First-principles data

Task: estimate the rev-vdW-DF2 result for P2S3 (diphosphorus trisulfide) (Pnma) (remark: without LO-TO splitting).
Answer: highest optical phonon frequency at Γ 497 1/cm

Task: estimate the SevenNet-l3i5 (machine-learned potential) result for CaVIrGe2 (I-4m2) (remark: without LO-TO splitting).
Answer: highest optical phonon frequency at Γ 254 1/cm

Task: estimate the PET-OMat-S (machine-learned potential) result for VNbO4 (P2_1/m) (remark: without LO-TO splitting).
Answer: highest optical phonon frequency at Γ 890 1/cm

Task: estimate the PBEsol result for KCaHgSb (P-43m) (remark: without LO-TO splitting).
Answer: highest optical phonon frequency at Γ 204 1/cm

Task: estimate the PET-OMat-S (machine-learned potential) result for SrAuSn3 (I4mm) (remark: without LO-TO splitting).
Answer: highest optical phonon frequency at Γ 167 1/cm

Task: estimate the HISS result for Co4ZnGa3 (P4/mmm) (remark: without LO-TO splitting).
Answer: highest optical phonon frequency at Γ 292 1/cm

Q: What does rVV10 give for C4Te6 (P2_1/c) (at 8 GPa) (remark: without LO-TO splitting)?
A: The highest optical phonon frequency at Γ is 1408 1/cm.

Task: estimate the MACE-MPA-0+D3(BJ) (machine-learned potential) result for SrRuTeO6 (P312) (remark: without LO-TO splitting).
Answer: highest optical phonon frequency at Γ 601 1/cm